Simulation summary

| compound | space group | system | theory | result |
|---|---|---|---|---|
| CuAg5As2S8 | C2 | at 0.5 GPa | HSE06 | longest distance from As to its first shell of neighbours 2.209 Å; change in volume -0.891 % |
| monoclinic As6 La1 Y5 | #12 | (010) in-plane biaxial strain of +2% | r2SCAN | longest distance from As to its first shell of neighbours 3.063 Å; strain normal to the (010) plane -1.158 % |